Simulation summary

compound & case & theory & remark & result \\
\hline
amorphous InGaZnO_x (In/Ga/Zn molar ratio 2/1/3) & O atom (neighbours Zn at 1.89 Å (which has 4 O), Ga at 2.10 Å (5 O), In at 2.19 Å (5 O), In at 2.37 Å (6 O), Zn at 2.50 Å (5 O)), defect-free, quenched sample 5, 1 eV broadening, energy scale calibrated to ZnO's measured peak & r²SCAN with half a core hole & not checked against measurements; a learned potential made the glass & peak cross-section of the O K-edge absorption (1st of 2 peaks) 1.12 Mb; peak cross-section of the O K-edge absorption (2nd of 2 peaks) 0.94 Mb \\
amorphous InGaZnO_x (In/Ga/Zn molar ratio 4/1/1) & O atom (of a hydroxyl; neighbours In at 2.09 Å (which has 5 O), In at 2.28 Å (6 O), In at 2.41 Å (6 O); H at 0.972 Å; 0.97 Å from the defect) at interstitial H (charge +1; as a hydroxyl; nearest metals In at 2.5 Å, In at 2.5 Å, In at 2.8 Å, In at 3.0 Å and In at 3.3 Å), 1 eV broadening, energy scale calibrated to ZnO's measured peak & LAK with a full core hole on r²SCAN geometries & not checked against measurements; a learned potential made the glass & peak cross-section of the O K-edge absorption (1st of 2 peaks) 1.45 Mb; peak cross-section of the O K-edge absorption (2nd of 2 peaks) 0.70 Mb \\
amorphous oxide of Ga and Zn in the atomic ratio 1:5 & O atom (of a hydroxyl; neighbours Ga at 1.84 Å (which has 4 O), Zn at 2.03 Å (4 O); H at 0.987 Å; 0.99 Å from the defect) at interstitial H (charge +1; as a hydroxyl; nearest metals Zn at 2.3 Å, Zn at 2.4 Å, Zn at 2.4 Å, Ga at 2.6 Å and Zn at 3.1 Å), 1 eV broadening, energy scale calibrated to ZnO's measured peak & r²SCAN with half a core hole & not checked against measurements; a learned potential made the glass; includes a lasting rearrangement of the glass & peak cross-section of the O K-edge absorption (the only peak) 1.27 Mb \\
amorphous oxide of In and Zn in the atomic ratio 1:2 & O atom (of a hydroxyl; neighbours Zn at 2.05 Å (which has 4 O), Zn at 2.23 Å (4 O), In at 2.29 Å (6 O), Zn at 2.44 Å (5 O); H at 0.972 Å; 0.97 Å from the defect) at interstitial H (charge +1; as a hydroxyl; nearest metals Zn at 2.4 Å, Zn at 2.6 Å, Zn at 2.6 Å, In at 2.7 Å and Zn at 2.8 Å), 1 eV broadening, energy scale calibrated to ZnO's measured peak & r²SCAN with a full core hole & not checked against measurements; a learned potential made the glass & peak cross-section of the O K-edge absorption (1st of 2 peaks) 1.37 Mb; peak cross-section of the O K-edge absorption (2nd of 2 peaks) 0.45 Mb \\
amorphous InGaZnO_x (In/Ga/Zn molar ratio 1/1/2) & O atom (neighbours Ga at 1.91 Å (which has 4 O), Ga at 1.94 Å (4 O), Zn at 1.95 Å (4 O)), defect-free, quenched sample 6, 1 eV broadening, energy scale calibrated to ZnO's measured peak & r²SCAN with a full core hole & not checked against measurements; a learned potential made the glass & peak cross-section of the O K-edge absorption (1st of 4 peaks) 1.27 Mb; peak cross-section of the O K-edge absorption (2nd of 4 peaks) 0.94 Mb; peak cross-section of the O K-edge absorption (3rd of 4 peaks) 0.72 Mb; peak cross-section of the O K-edge absorption (4th of 4 peaks) 0.47 Mb \\
amorphous InGaZnO_x (In/Ga/Zn molar ratio 5/1/6) & O atom (neighbours Ga at 1.85 Å (which has 4 O), Zn at 1.97 Å (4 O), Zn at 2.10 Å (4 O), In at 2.24 Å (6 O); 3.59 Å from the defect) at an O vacancy (charge 0; the missing O was bonded to 2 In and 2 Zn; nearest metals In at 1.8 Å, In at 1.9 Å, Zn at 2.0 Å, Zn at 2.6 Å and Ga at 3.7 Å), 1 eV broadening, energy scale calibrated to ZnO's measured peak & LAK with a full core hole on r²SCAN geometries & not checked against measurements; a learned potential made the glass & peak cross-section of the O K-edge absorption (1st of 2 peaks) 1.00 Mb; peak cross-section of the O K-edge absorption (2nd of 2 peaks) 0.98 Mb \\
amorphous In-Ga-Zn oxide (In:Ga:Zn = 3:2:1) & O atom (neighbours Ga at 2.08 Å (which has 4 O), In at 2.09 Å (5 O), In at 2.14 Å (5 O), In at 2.50 Å (6 O); 2.47 Å from the defect) at an O vacancy (charge +2; the missing O was bonded to 1 In, 1 Ga and 1 Zn; nearest metals Ga at 2.2 Å, In at 2.5 Å, Zn at 2.6 Å, In at 3.1 Å and Ga at 3.5 Å), 1 eV broadening, energy scale calibrated to ZnO's measured peak & r²SCAN with half a core hole & not checked against measurements; a learned potential made the glass & peak cross-section of the O K-edge absorption (1st of 3 peaks) 1.40 Mb; peak cross-section of the O K-edge absorption (2nd of 3 peaks) 0.65 Mb; peak cross-section of the O K-edge absorption (3rd of 3 peaks) 0.96 Mb \\
amorphous In-Zn oxide (In:Zn = 5:1) & O atom (neighbours In at 2.10 Å (which has 6 O), In at 2.19 Å (6 O), In at 2.29 Å (6 O), In at 2.39 Å (6 O)), defect-free, quenched sample 6, 1 eV broadening, energy scale calibrated to ZnO's measured peak & r²SCAN with a full core hole & not checked against measurements; a learned potential made the glass & peak cross-section of the O K-edge absorption (1st of 3 peaks) 1.08 Mb; peak cross-section of the O K-edge absorption (2nd of 3 peaks) 0.79 Mb; peak cross-section of the O K-edge absorption (3rd of 3 peaks) 0.36 Mb \\